compound & space group & system & method & result & experiment \\
\hline
Ti2Ta3V3O16 & #1 & - & derived from displacements and Berry phases for the dielectric response (r2SCAN) & mean frequency of the polar vibrations 124 cm⁻¹ & - \\
AgCuO2 & #194 & - & r2SCAN+U & free path beyond which half of the heat is carried at 300 K by the Boltzmann equation in r2SCAN+U 54.1 nm; share of the heat-carrying phonons' scattering that is by four-phonon collisions at 300 K by the Boltzmann equation in r2SCAN+U 13.9 % & - \\
W3FeB3 & #63 & - & r2SCAN & net magnetic moment 0.2 μB per atom & - \\
Pd2AgSi3Sb2P6 & I-42m & (001) surface & PBEsol & work function 4.7 eV & - \\
YCuO2 & #13 & - & TASK & theoretical excess of the least direct gap over the band gap in TASK 0.00 eV & - \\
Bi4Ti3O12 (BIT) & #148 & - & DD-RSH-CAM with spin-orbit coupling & theoretical band gap 3.7 eV & Bi4Ti3O12 (phase not stated): band gap 3.2 eV \\
(001) NiGeO3 surface & #62 & - & r2SCAN+U & ionization potential 6.9 eV & - \\
IrZnGa & #43 & - & r2SCAN & density 13.01 g/cm³; energy above competing phases 23 meV/atom; cohesive energy 4.21 eV/atom; states at Fermi level 0.09 per eV per atom & - \\
Cu3HfTa3O11 & Cc & - & r2SCAN+U & shear modulus 42 GPa; Young's modulus 118 GPa & - \\
Zn2TiO4 & Imma & - & r2SCANh & theoretical band gap 2.8 eV & Zn2TiO4 (cubic inverse spinel, Fd-3m): optical gap 3.56 eV (direct Tauc plot, phase assigned within multiphase powder, diffuse reflectance Tauc plot) \\
ZrMo2O8 (zirconium(IV) molybdate) & #12 & - & r2SCAN+rVV10 & formation energy -2.5 eV per atom & - \\
NaSrCaGeN3 & C2/m & (11-2) surface & r2SCAN & surface energy 0.9 J/m² & - \\
Hf4NH5 & #166 & - & r2SCAN & density 12.22 g/cm³; energy above competing phases 21 meV/atom; cohesive energy 4.99 eV/atom; states at Fermi level 0.20 per eV per atom & - \\
(11-20) C40 niobium disilicide surface & #180 & - & PBEsol & surface energy 2.4 J/m² & - \\
Os2Si & #225 & - & r2SCAN & volume 15 Å³ per atom & - \\
TlCuHfTe3 & Pnma & - & r2SCAN+rVV10 & shear modulus 21 GPa; Young's modulus 53 GPa & - \\
CdTi2O5 & #63 & - & r2SCAN & electronic permittivity 5.59; lowest optical vibration at Γ 88 cm⁻¹; highest vibration at Γ, with the longitudinal shift 839 cm⁻¹; mean frequency of the polar vibrations 201 cm⁻¹; least principal static permittivity 25.4 & - \\
K2AgAlAs2 & #64 & - & HSE06 & theoretical band gap 1.3 eV & - \\
Sc4NbP5 & #139 & - & r2SCAN & shear modulus 76 GPa; Young's modulus 186 GPa & - \\
AlVO2(OH)2 & #12 & - & HSE06 & theoretical least direct gap 3.22 eV & - \\
RhIrSe3 & P21/c & - & r2SCAN+rVV10 & bulk modulus 151 GPa & - \\
Nb2VGe2 & P4/mbm & - & r2SCAN & formation energy -0.4 eV per atom & - \\
LiGa2AsTe2 & #36 & - & r2SCAN+rVV10 & volume 27 Å³ per atom & - \\
BeHfN2 & #156 & - & r2SCAN & density 8.60 g/cm³; energy above competing phases 148 meV/atom; cohesive energy 6.41 eV/atom & - \\